Computed values

r2SCAN + T-matrix and Boltzmann transport run on zincblende indium phosphide, Ni(i) center, charge q = 0, n_def = 1×10²⁰ cm⁻³ (remark: this method missed its lab check) finished: phonon thermal conductivity at 300 K with mean free paths limited to 20 nm by boundary scattering = 3.40 W m-1 K-1, phonon thermal conductivity at 300 K with mean free paths limited to 100 nm by boundary scattering = 6.58 W m-1 K-1, phonon thermal conductivity at 300 K with mean free paths limited to 1000 nm by boundary scattering = 11.5 W m-1 K-1
r2SCAN + T-matrix and Boltzmann transport run on 4H-silicon carbide in P63mc, Mg(i) center, 4H structure, charge state +2, defect density 1e20 cm^-3, orientationally averaged, electron-phonon scattering not included (remark: this method missed its lab check on dopants that give free carriers; the defect's scattering is probably a little low) finished: lattice thermal conductivity κ_L at 300 K with the defect modeled as a massless force-constant perturbation = 302 W m-1 K-1